DFT results

VW3MoC4N in Cm, +0.75% uniaxial strain along [100] by SCAN => computed band gap Eg 0.00 eV
tetragonal CsLiMoO4 in I-4 by PBE => D_calc 3.339 g cm⁻³, average nearest-neighbour interatomic distance 2.009 Å, lattice parameter a 5.976 Å, unit-cell edge length c 8.350 Å, average distance from the Mo site to its 4 nearest neighbors 1.780 Å
hexagonal Sr3AlN3 in P63/m, on the lattice of Sr3GaN3 by PBEsol => average nearest-neighbour interatomic distance 2.140 Å, average distance from the Al site to its 3 nearest neighbors 1.852 Å
rhombohedral NaPt2S3 in R-3m by PET-OMAD-S (machine-learned potential) => formation enthalpy -0.64 eV atom⁻¹
orthorhombic TiSnS4 in Imma, -1% uniaxial strain along [100] by r2SCAN (remark: doubtful: the gap is so narrow that the bands may be crossed or inverted) => computed min. direct gap 0.054 eV
GeSe in P63mc by LDA => energy relative to the rock-salt phase 181.0 meV per atom
cubic PbZr3O4F6 in Fm-3m, at 8 GPa by PET-OMAD-S (machine-learned potential) => lowest zone-center optical phonon frequency (negative if imaginary) 64.67 cm^-1
tetragonal ordered Cd0.5Hg0.5Se in P-4m2, -0.5% biaxial strain in the (001) plane by PBEsol => cell volume per atom 28.6 Å³/atom
monoclinic HfSiN2O in Cc by PBEsol (remark: doubtful) => hole effective mass mh* harmonically averaged over directions 1.867 m_0
cubic K3Bi by MS2 (remark: doubtful: it includes the strain energy of another functional's geometry) => formation enthalpy -0.35 eV atom⁻¹; vs observed: K3Bi (P63/mmc): formation enthalpy -226.4 kJ/mol, or -0.5866 eV/atom
cubic Ru2AlO4 in Fd-3m by PET-OMat-S (machine-learned potential) => incompressibility 208 GPa
tetragonal NiAgCu2 in I-4m2, -1.2% uniaxial strain along [110] by EAM (force field) => cell volume per atom 13.3 Å³/atom